We ran HSE06+D3 on a freestanding sheet of HfZrS2Se2 (space group Cm) (3 layers) (remark: doubtful) and found that its ionization energy is 6.37 eV. When the Mg2SnSiAs4 (100) surface (space group I-4) (12.0 Å film) is calculated with HISS, the ionization energy is 5.33 eV. We ran r²SCAN on the (010) surface of Zn2SeTe (space group Cm) (10.4 Å film) and found that its ionization energy is 5.65 eV. When the (11-20) surface of Cd2Hg2SSe3 (space group P3m1) (6.4 Å film) is calculated with r²SCAN, the ionization energy is 5.98 eV. When the (110) surface of ScNbO4 (scandium niobate) (space group C2/c) (9.0 Å film) is calculated with r²SCAN, the ionization energy is 6.28 eV. When the (11-20) surface of BaNiO3 (space group P63mc) (8.4 Å film) is calculated with HSE12, the ionization energy is 6.79 eV. When the BaSiSe3 (001) surface (space group C2/m) (10.7 Å film) is calculated with GGA-PBEsol, the ionization energy is 5.00 eV. We ran OFR2 on the (111) surface of Ba2OsH6 (space group Fm-3m) (13.8 Å film) and found that its ionization energy is 2.55 eV.